Simulation summary

Task: estimate the DFT (r2SCAN) result for monoclinic AcTaO₄ (P2₁/c, no. 14).
Answer: density 9.13 g/cm³, energy above competing phases 13 meV/atom and cohesive energy 7.30 eV/atom

Q: What does DFT (r2SCAN) give for orthorhombic PdPtBe₄ (F222, no. 22)?
A: The density is 9.03 g/cm³, the energy above competing phases is 27 meV/atom, the cohesive energy is 4.70 eV/atom and the states at Fermi level is 0.17 per eV per atom.

Task: estimate the r2SCAN+U result for orthorhombic HoCuO₃ (Pnma, no. 62).
Answer: density 8.63 g/cm³ and energy above competing phases 59 meV/atom

Task: estimate the r2SCAN+rVV10 result for cubic LiPtHg (F4̄3m, no. 216).
Answer: density 11.26 g/cm³, cohesive energy 2.97 eV/atom and states at Fermi level 0.216 per eV per atom